First-principles data

Compound	Symmetry	Theory	Result
Ag2IrF7	C2/c	r2SCAN	hole mass (at 9° from c) 4.1 m_e; hole mass (along b) 6.0 m_e; hole mass (at 9° from the normal to the bc plane) 12 m_e
Na2CaUSe4	#10	r2SCAN+rVV10	hole mass (along b) 0.74 m_e; hole mass (along a) 7.5 m_e
PbThF6	#13	r2SCAN+rVV10	hole mass (at 14° from the normal to the bc plane) 0.93 m_e; hole mass (along b) 3.1 m_e; hole mass (at 14° from c) 4.0 m_e
Cs3WH7	#42	r2SCAN	hole mass (along b) 12 m_e; hole mass (along c) 12 m_e
KCuF5	#74	r2SCAN	hole mass (along b) 0.31 m_e; hole mass (along c) 8.7 m_e; hole mass (along a) 8.8 m_e
NaGdPo2	#166	r2SCAN+rVV10	hole mass (in the ab plane) 0.40 m_e; hole mass (along c) 2.1 m_e
CuNi(SO4)2	P21/c	r2SCAN+U	hole mass (at 5° from a) 1.7 m_e; hole mass (at 5° from the normal to the ab plane) 7.4 m_e; hole mass (along b) 23 m_e
Cs4NdAc3S8	#166	r2SCAN+rVV10	hole mass (in the ab plane) 1.8 m_e; hole mass (along c) 2.4 m_e
RbSCl3	#2	r2SCAN+rVV10	hole mass (at 13° from [10−1]) 2.2 m_e; hole mass (at 12° from the normal to the ac plane) 4.2 m_e; hole mass (at 25° from [101]) 5.6 m_e
CuSn(BO3)2	P-1	r2SCAN	hole mass (at 11° from the normal to the ac plane) 3.8 m_e; hole mass (at 15° from [10−1]) 10 m_e; hole mass (at 9° from [101]) 22 m_e
Sr11Os4O24	C2/c	r2SCAN	hole mass (at 17° from c) 12 m_e; hole mass (along b) 22 m_e; hole mass (at 17° from the normal to the bc plane) 30 m_e
RbSbOSe	#9	r2SCAN+rVV10	hole mass (along c) 0.59 m_e; hole mass (along b) 3.1 m_e; hole mass (normal to the bc plane) 6.8 m_e
HoYGeI2	P3m1	r2SCAN+rVV10	hole mass (in the ab plane) 0.64 m_e; hole mass (along c) 9.4 m_e
C32H36N2O4S2	#2	r2SCAN+rVV10	hole mass (along [110]) 1.1 m_e; hole mass (at 5° from [1−10]) 16 m_e
C26H26N2O3S	#1	r2SCAN+rVV10	hole mass (at 2° from a) 6.3 m_e
Ag2HgI3Br	#8	r2SCAN+rVV10	hole mass (at 6° from [101]) 0.82 m_e; hole mass (along b) 1.4 m_e; hole mass (at 14° from [10−1]) 2.5 m_e
CeAl4C4	I4/m	r2SCAN	hole mass (in the ab plane) 1.1 m_e; hole mass (along c) 4.9 m_e
NiAuF5	#15	r2SCAN+U	hole mass (along c) 1.9 m_e; hole mass (along b) 31 m_e; hole mass (normal to the bc plane) 45 m_e
C8H2Cl2O4Zn	#14	r2SCAN+rVV10	hole mass (along c) 3.1 m_e; hole mass (along b) 4.0 m_e
beta-BiB3O6	#14	r2SCAN	hole mass (along b) 0.79 m_e; hole mass (along a) 1.9 m_e; hole mass (normal to the ab plane) 21 m_e
Rb2CaZnAs2	Ibam	r2SCAN+rVV10	hole mass (along a) 0.57 m_e; hole mass (along c) 2.7 m_e; hole mass (along b) 4.5 m_e
NaNi(SO4)2	#147	r2SCAN+U	hole mass (in the ab plane) 5.5 m_e; hole mass (along c) 6.5 m_e
HfSnF6	C2/m	r2SCAN	hole mass (along b) 0.87 m_e; hole mass (along c) 0.89 m_e; hole mass (normal to the bc plane) 0.96 m_e
Mn2TiO6	#162	r2SCAN+U	hole mass (in the ab plane) 3.2 m_e; hole mass (along c) 1.2 m_e